## a-In-Ga-O (cation ratio In:Ga = 1:5), Ga atom (bonded to 4 O; 3.40 Å from the defect) at an O vacancy holding one H (charge -1; as H on metal; the missing O was bonded to 1 In and 2 Ga; nearest metals Ga at 1.6 Å, In at 1.7 Å, Ga at 2.2 Å, Ga at 3.3 Å and In at 3.4 Å)
HSE06 on r²SCAN geometries results
remark: such values missed their lab check; a learned potential made the glass; metals trap two of the electrons, and in HSE06 such forms are almost never as stable as charge +1; includes a lasting rearrangement of the glass
⁷¹Ga quadrupole coupling C_Q (eQV_zz/h): 13.9 MHz

## 4H-SiC (P6_3mc, hexagonal), B–Al defect pair (B_Si–Al_Si), 4H polytype, charge -1, spin 1/2, on the hexagonal site of Si and the quasi-cubic site of Si, about Cs symmetry, nucleus: Si with 4 C at 1.86 to 1.89 Å, 1.86 Å from the atom with the most spin
r²SCAN on HSE06 geometries results
remark: the isotropic part lacks core polarization
²⁹Si Fermi contact term: 26.3 MHz
axial component b of the ²⁹Si hyperfine tensor (A∥ = a + 2b): 0.56 MHz

## zinc-blende GaP, H–Mg defect pair (H_i–Mg_Ga), charge 0, Cs symmetry, local vibrational mode: the 6th highest of 6, mostly of atoms other than the defect's H and Mg
r2SCAN meta-GGA results
remark: the cell may be too small; may lie within the host's longitudinal optical band
mode KE fraction on one P (2.42 Å from defect Mg): 0.17
higher of the kinetic energy distribution (KED) fractions for the 2 phosphorus atoms 2.39 Å from the defect's magnesium: 0.16
fraction of the mode's kinetic energy on a P atom 2.39 Å from the defect's Mg atom (smaller fraction of 2 such atoms): 0.15
kinetic energy distribution (KED) fraction for one phosphorus atom in the vicinity of the defect: 0.07

## pristine platinum (111) substrate, surface Pt atom (bonded to 9 Pt, and to N of the adsorbate; 0.1 Å above the adsorbate-free surface's top heavy atom) beside reacted N2O (split into N2 (on Pt) and O (on Pt)), coverage 0.94 per nm²
r²SCAN on r²SCAN+rVV10 geometries results
remark: other products may be lower
ground-state Bader charge of Pt: 0.15 e
Bader charge on core-ionised Pt, counting the hole's positive charge: 0.18 e

## Si–N bond cleavage in water of the SiON model cluster Si(OSiH3)3–NHSiH3 by HF with added HCl, 3 further explicit waters, etchant at 1 mol/L, its parts already together, associative path
ωB97M-V/C-PCM//B3LYP-D4 results
remark: this method missed its lab check; the change with temperature is unreliable; ωB97M-V's Si-N barriers are far below those from measured etch rates
log₁₀(k_TST/s⁻¹) per bond (80 °C, [preassociated etchant] = 1 M): 6.4

## diamond (C), N–Mg defect pair (N_C–Mg_C), charge +1, spin 1, about C3v symmetry, nucleus: Mg with 1 N at 1.80 Å and 11 C at 1.87 to 2.55 Å, part of the defect, 1.87 Å from the atom with the most spin
DD-PBE0 on HSE06 geometries results
²⁵Mg NQCC: -16.8 MHz
Voronoi atomic spin population ρ: 0.127 electrons

## atomic I adsorbed on Si-terminated tetragonal WSi2(112) precovered with 14.5 O per nm², 1.24 nm² cell
optB88-vdW//rev-vdW-DF2 results
remark: the same calculation in rev-vdW-DF2 missed its lab check on clean surfaces; the surface itself rearranges; the layer rearranges into a lower form than its reference; may include a further rebuilding of the surface
chemisorption or physisorption energy (negative if bound): -1.89 eV
adsorption energy relative to that on the clean surface (positive = destabilized): 0.87 eV

## clean In0.5Ga0.5As(110), etch step *Ga + *AsH2 + HCl(g) → *Ga-Cl + AsH3(g) (HCl turning AsH2 into AsH3, with its Cl going to Ga; once the site has reacted with 2 HCl), 1.46 nm² cell
r²SCAN+rVV10 results
remark: not checked against measurements; a barrierless path may exist; a lower path may exist; the alloy is an ordered stand-in
activation energy Ea with respect to the adsorbed reactant state: 0.74 eV
barrier height relative to the separated reactants: 0.16 eV
reverse barrier from the adsorbed products: 0.32 eV

## additional F atom in a-Ir45Ta55, in one cell, at the highest saddle of the easiest endless path, with nearby atoms Ta 2.03, Ta 2.12, Ta 2.15, Ta 2.40 Å away
r2SCAN meta-GGA results
remark: a learned potential made the glass
magnitude of the imaginary mode of F in a rigid host, lowest of three modes: 50 cm⁻¹
F vibrational frequency (host atoms fixed, middle of three modes): 416 cm⁻¹
F vib. freq. (highest of 3, fixed host): 510 cm⁻¹

## aminated monoclinic HfO2(001), with 3.8 bridging NH2 and 3.8 bridging OH per nm², surface Hf atom (bonded to 5 O and N, and to O of the adsorbate; 1.3 Å below the adsorbate-free surface's top heavy atom) beside intact adsorbed H2O2, coverage 0.95 per nm²
HSE06 ΔSCF on r²SCAN+rVV10 geometries results
remark: its lab check passed, but had no case like this; the surface is metastable, as it has a lower form; less sure for a transition metal in a compound
hafnium 4f7/2 core-electron binding energy shift (ΔCEBE) from the same level in the substrate: -0.16 eV

## Ni at the coincidence-site interface formed by Cu(111) and 3C-SiC(-1-1-1) with C termination, substituting for Cu 0.9 Å from the interface plane, one solute atom per 0.72 nm², matched at 13:9 surface cells, rotated by 13.9°, SiC strained by -1.4% and -1.4%
r2SCAN meta-GGA results
remark: not checked against measurements; an idealized interface, with no sites tried inside the SiC
E_seg vs. substitutional solute in bulk Cu (E_seg < 0: segregation favored): 0.03 eV

## a-In-Ga-O (cation ratio In:Ga = 2:1), O atom (bonded to 2 In and 2 Ga at 1.88 to 2.27 Å), defect-free, quenched sample 5
r²SCAN with semicore states results
remark: such values missed their lab check; a learned potential made the glass
oxygen-17 quadrupolar coupling C_Q: 1.56 MHz